We ran DFT (PBEsol) on Ru4Ir (P-6m2) and found that its average DOS within approximately ±0.4 eV of the Fermi level is 0.812 states/eV per atom.
When Al on the Si site (Al_Si) (next to 1 Ir, 4 Ni and 4 Pd) in IrPdNi2Si2 (P4mm) (1 out of 8) is calculated with r2SCAN+SOC, the average DOS within approximately ±0.4 eV of the Fermi level is 0.443 states/eV per atom.